DFT results

With BLYP, we obtain for Cu5Rh (P4/mmm) a density of electronic states g(E) within roughly 0.2 eV on either side of the Fermi level of 0.641 states/eV per atom.